* Fr2GeB4O9 (C2, no. 5): r2SCAN meta-GGA electron band mass 0.49 mₑ
* Mg3MnO2(BO3)2 (C2/m, no. 12): r²SCAN+U electron band mass 9.70 mₑ